Simulation summary

BH3 adsorbed on the clean Ru(0001) surface, not dissociated, surface concentration 0.99E14 cm-2 | rev-vdW-DF2 | shortest B(adsorbate)-Ru(surface) bond length: 2.15 Å